First-principles data

Ti5Mo6Cu (Immm) | MACE-MPA-0 (machine-learned potential) | volume per atom: 15 A^3/atom
PdPt2NiGe2 (P3m1), at 1.5 GPa | LDA | volume per atom: 14 A^3/atom
BaLuCuS3 (Cmcm) | PET-OMAD-S (machine-learned potential) | volume per atom: 22 A^3/atom
Sc2TiNbGe2 (P-4m2), +3% biaxial strain in the (001) plane | PET-OMAD-S (machine-learned potential) | volume per atom: 19 A^3/atom